Simulation summary

PBEsol ΔSCF on r²SCAN+rVV10 geometries predicts that a surface Ni atom (bonded to 9 Ni, and to S of the adsorbate; 0.1 Å above the adsorbate-free surface's top heavy atom; one of 2 alike) beside reacted EtSH (split into C2H5S (on Ni) and H (on Ni)) on bare Ni(111) (coverage 1.20 per nm²) (remark: its lab check passed, but had no case like this; its calibration, in a metal, may not carry over; other products may be lower; about the mean of a spin-split line) has a binding energy of the Ni 2p3/2 photoemission line (zero at the Fermi level, calibrated using one measured line) of 852.05 eV.